Calculated properties

Mo2Ni (Fm-3m), at 3 GPa | GGA-PBE | density of states within about 0.2 eV of the Fermi level 1.230 states/eV per atom | mean Fermi velocity 3.632 10⁵ m/s
Ni2AsO5 (I4_1/amd) | r²SCAN | largest spin moment on one atom 1.400 μB
GeSi2 (Cm), -2% strain applied along the [010] axis | PET-OMAD-S (machine-learned potential) | volume 20.6 Å³ per atom
GeSi2N4 (Pm), +1% biaxial strain in the (001) plane | GGA-PBE | calculated band gap 3.24 eV
wurtzite InN (P63mc), +0.75% shear strain between [11-20] and [0001] | PBE+D3(BJ) | lowest optical phonon at the zone centre (negative if imaginary) 78.41 cm⁻¹
SnGePCl, sheet, +2.25% biaxial strain in its plane | GGA-PBE (remark: doubtful: the k-points may have missed a band edge, or a crossing of bands) | mean electron effective mass 0.58 electron masses
SrAs2O6 (P-31m) | HSE06@PBE | calculated band gap 5.31 eV
ordered MoTe0.75S1.25 (Cm) | GLLB-SC | mean electron effective mass 0.61 electron masses